Computed values

Task: estimate the DFT-r2SCAN result for triclinic KLi3PbO4 in No. 2.
Answer: rate of change of the band gap with pressure 30.8 meV/GPa, calculated change in band gap per unit volumetric strain -2.03 eV, calculated volume deformation potential of the minimum direct band gap -2.13 eV and K 66.0 GPa